First-principles data

r²SCAN run on Bi2O2S in No. 58, ε_biax = +0.5% in the (100) plane (remark: doubtful) finished: hole conductivity effective mass (directional harmonic mean) = 0.916 m0
rev-vdW-DF2 run on ZnAs2F12 in No. 2, at p = 6 GPa (remark: doubtful) finished: hole conductivity effective mass (directional harmonic mean) = 3.616 m0